Simulation summary

When an isolated sheet of GST-124 (both in-plane lattice constants changed by +1%) is calculated with DFT-PBE (remark: doubtful), the EA is 4.4 eV. When a sheet of GaSe is calculated with PBEsol+D3, the EA is 3.7 eV. When an isolated sheet of antimony(III) sulfide is calculated with hybrid DFT (HSE06), the EA is 4.9 eV. When an isolated sheet of lead monoxide (both in-plane lattice constants changed by +2%) is calculated with DFT-PBE, the EA is 2.2 eV. When an isolated sheet of SnHgS2 is calculated with PBE+SOC (remark: doubtful), the EA is 5.0 eV. When a sheet of InSe is calculated with DFT (r2SCAN), the EA is 4.2 eV. When an isolated sheet of hafnium(IV) selenide (in the HfS2 lattice) is calculated with DFT-PBE, the EA is 5.0 eV. When an isolated sheet of ordered Mo0.5W0.5S2 (both in-plane lattice constants changed by +6%) is calculated with DFT-PBEsol, the EA is 4.9 eV. When an isolated sheet of AsSbSeTe2 is calculated with DFT (LDA), the EA is 4.4 eV. We ran DFT-PBE on an isolated sheet of ordered Ge0.5Sn0.5Se2 (in the ZrSnSe4 lattice) and found that its EA is 5.8 eV. When an isolated sheet of PbBrI is calculated with DFT (r2SCAN) (remark: doubtful), the EA is 4.0 eV. We ran DFT-PBE on an isolated sheet of ordered Sn0.5Ge0.5O2 (uniaxial strain of +1.6% parallel to the shortest primitive vector, no Poisson relaxation) and found that its EA is 5.8 eV. We ran vdW-DF-cx on a sheet of WMoS2Te2 and found that its EA is 3.9 eV. When a sheet of Al4TeSeS2 is calculated with B3LYP+D3(BJ)-ATM (remark: doubtful), the EA is 3.3 eV. We ran HSEsol on an isolated sheet of cupric fluoride (both in-plane lattice constants changed by +2.4%) and found that its EA is 5.2 eV. When an isolated sheet of SnZr3S8 is calculated with DFT-PBE, the EA is 6.5 eV. When a sheet of Bi3ScSe3Te3 is calculated with hybrid DFT (HSE06) (remark: doubtful), the EA is 4.9 eV. We ran HSE06@PBE on an isolated sheet of Bi2SnTe4 (in the GeBi2Te4 lattice) and found that its EA is 3.8 eV. When a sheet of BiSbTe3 is calculated with TPSS, the EA is 4.3 eV. When a sheet of WMoS3Se (-0.8% uniaxial strain in its plane, at right angles to a shortest lattice vector) is calculated with DFT-PBEsol (remark: doubtful), the EA is 4.0 eV. When an isolated sheet of SnZrSe4 (both in-plane lattice constants changed by +2.4%) is calculated with DFT (r2SCAN), the EA is 6.2 eV. We ran hybrid DFT (HSE06) on an isolated sheet of Sn2ZnO3 and found that its EA is 2.5 eV. We ran HSE06@PBE on an isolated sheet of Ga2AlIn3Se6 (both in-plane lattice constants changed by +1.2%) (remark: doubtful) and found that its EA is 4.2 eV. We ran DFT-PBE on an isolated sheet of MoSeTe (remark: doubtful) and found that its EA is 4.2 eV.